Calculated properties

formula; symmetry; functional; net magnetic moment [μB/atom]
Li9O16Si2V5; P-1; r2SCAN+U; 0.0